| Formula | Symmetry | Theory | Cell parameter a [Å] | Cell length c [Å] |
|---|---|---|---|---|
| trigonal HfCo3Al2 | P-3m1 | GGA-PBEsol | 4.144 | 10.18 |